Simulation summary

Q: What does TM give for the (001) surface of SrMgSn (Pnma) (4.4 Å film)?
A: The ionization energy is 2.7 eV.

Task: estimate the HISS result for the (11-20) surface plane of CdHg<sub>3</sub>Te<sub>4</sub> (R3m, #160) (9.2 Å film) (remark: doubtful: the cells may differ in a second way, such as a distortion that only some of them made, so their differences needn't come from the stated change).
Answer: ionization energy 5.7 eV

Task: estimate the HISS+SOC result for the (001) surface plane of ScAgTe<sub>2</sub> (P-42<sub>1</sub>m, #113) (4.6 Å film).
Answer: ionization energy 6.3 eV

Task: estimate the DFT (r2SCAN) result for the (010) surface of BaSnS3 (Pnma) (3.9 Å film).
Answer: ionization energy 6.6 eV

Q: What does DFT-PBEsol give for the (110) surface plane of SrScCuSeTe<sub>2</sub> (Cmcm, #63) (4.0 Å film)?
A: The ionization energy is 4.7 eV.

Q: What does hybrid DFT (HSE06) give for the (110) surface plane of thortveitite-type Co<sub>2</sub>P<sub>2</sub>O<sub>7</sub> (10.0 Å film)?
A: The ionization energy is 7.8 eV.

Task: estimate the DFT (LDA) result for a 2D sheet of Ga<sub>3</sub>SeS<sub>2</sub> (Cm, #8) (2 layers) (remark: doubtful).
Answer: ionization energy 5.7 eV

Task: estimate the MS2 result for a 2D sheet of Pt<sub>3</sub>Se<sub>4</sub>Te<sub>2</sub> (remark: doubtful).
Answer: ionization energy 5.1 eV

Task: estimate the vdW-DF3-opt1 result for the (010) surface of SrCa5S6 (C2/m) (18.1 Å film).
Answer: ionization energy 4.7 eV

Task: estimate the optB88-vdW result for the (100) surface of LiZnPO4 (I-4) (4.7 Å film).
Answer: ionization energy 7.6 eV

Task: estimate the AM05 result for the (101) surface plane of Ge<sub>2</sub>Si (I4<sub>1</sub>/amd, #141) (11.6 Å film, hydrogen-capped).
Answer: ionization energy 4.2 eV

Task: estimate the DFT (r2SCAN) result for the (110) surface of CsH2N (P21/m) (9.6 Å film).
Answer: ionization energy 2.9 eV

Task: estimate the r2SCAN+D3(BJ) result for a 2D sheet of Zr<sub>3</sub>S<sub>5</sub>Te.
Answer: ionization energy 6.2 eV

Task: estimate the HSE12s+SOC result for a sheet of TaWReS6 (Cm) (3 layers) (remark: doubtful).
Answer: ionization energy 5.6 eV

Q: What does DFT-PBEsol give for the (010) surface plane of double perovskite Ca<sub>2</sub>NiWO<sub>6</sub> (8.3 Å film)?
A: The ionization energy is 4.9 eV.

Task: estimate the mBEEF result for a neutral S vacancy (site 2 of 3) in a sheet of ZnPS3 (30-atom cell) (remark: doubtful).
Answer: ionization energy 6.9 eV

Q: What does DFT-PBEsol give for the (010) surface plane of Ag<sub>2</sub>HgSiS<sub>3</sub>Se (Cm, #8) (3.9 Å film)?
A: The ionization energy is 5.7 eV.

Q: What does mBEEF give for the (11-20) surface plane of CdAlSbSe (R3m, #160) (10.8 Å film)?
A: The ionization energy is 5.6 eV.

Q: What does DFT (r2SCAN) give for the (010) surface plane of TiWO<sub>5</sub> (Cm, #8) (9.4 Å film)?
A: The ionization energy is 6.8 eV.

Q: What does DFT-PBEsol give for the (100) surface plane of Rb<sub>2</sub>HOCl (P2<sub>1</sub>/m, #11) (12.5 Å film)?
A: The ionization energy is 4.2 eV.

Task: estimate the hybrid DFT (HSE06) result for the (11-20) surface of CdGaSbSe (R3m) (10.8 Å film).
Answer: ionization energy 5.4 eV

Task: estimate the HISS result for the (11-20) surface plane of AcGaF<sub>6</sub> (R-3m, #166) (7.1 Å film).
Answer: ionization energy 11.7 eV

Task: estimate the DFT (LDA) result for the (110) surface plane of YScIn<sub>2</sub>N<sub>4</sub> (P4mm, #99) (4.7 Å film).
Answer: ionization energy 4.2 eV

Task: estimate the HISS result for a 2D sheet of CoTeI.
Answer: ionization energy 5.6 eV